Computed values

TiWP2 in P-3m1, no. 164 / HSE06 / lowest optical phonon frequency at Γ (imaginary shown as negative) 209.0 1/cm
Ba2RhTaO6 in Fm-3m, no. 225 / PBEsol / lowest optical phonon frequency at Γ (imaginary shown as negative) 121.2 1/cm / Δn (ne − no) 0.000
CsVBr6 in C2/m, on the lattice of CsVCl6 / PET-OMat-S (machine-learned potential) / lowest optical phonon frequency at Γ (imaginary shown as negative) 22.42 1/cm
Mo2GaC in R-3m, no. 166, fixed Cr2GaC cell / PET-OMat-S (machine-learned potential) / lowest optical phonon frequency at Γ (imaginary shown as negative) 169.7 1/cm
Ca2AuCu in P4/mmm, no. 123 / MACE-MPA-0 (machine-learned potential) / lowest optical phonon frequency at Γ (imaginary shown as negative) 35.94 1/cm
Hg3Zn2SeTe4 in R3m, no. 160 / r2SCAN / lowest optical phonon frequency at Γ (imaginary shown as negative) 17.17 1/cm
MgCd2AsClI2 in Pm, no. 6 / BEEF-vdW / lowest optical phonon frequency at Γ (imaginary shown as negative) 23.44 1/cm
CaHfN2 in I41/amd / PBEsol / lowest optical phonon frequency at Γ (imaginary shown as negative) -181.4 1/cm
BaCaGe2O6 in Fm-3m, no. 225, fixed BaSrGe2O6 cell / PBEsol / lowest optical phonon frequency at Γ (imaginary shown as negative) -165.3 1/cm
MoNbRuCu in P2/m, no. 10 / MACE-MPA-0 (machine-learned potential) / lowest optical phonon frequency at Γ (imaginary shown as negative) 73.15 1/cm
Hf3Zn2In in P4/mmm, no. 123, +1% uniaxial deformation along [001], cell otherwise fixed / HSE06 / lowest optical phonon frequency at Γ (imaginary shown as negative) 60.29 1/cm
Pt2NiCuAl2 in R3m, no. 160, +2.25% shear deformation between [1-100] and [11-20] / r2SCAN / lowest optical phonon frequency at Γ (imaginary shown as negative) 65.28 1/cm
BaY2O4 in Fd-3m, +1.5% biaxial strain in the (110) plane / PBEsol / lowest optical phonon frequency at Γ (imaginary shown as negative) 103.5 1/cm / lattice thermal conductivity (κxx + κyy + κzz)/3 at 300 K 7.622 W/mK / orientation-averaged phonon thermal conductivity at 300 K for isotopically pure material 7.637 W/mK [measured: unstrained BaY2O4 (orthorhombic, Pnma): thermal conductivity 3.1 W/(m K) (298 K)]
Ce2N2Se in P-3m1, no. 164 / PBEsol / lowest optical phonon frequency at Γ (imaginary shown as negative) 121.2 1/cm
SrCdBiF in P4/nmm, -1% uniaxial strain along [110] / r2SCAN / lowest optical phonon frequency at Γ (imaginary shown as negative) 42.50 1/cm
CdInAsS in R3m, no. 160 / PBEsol / lowest optical phonon frequency at Γ (imaginary shown as negative) 40.51 1/cm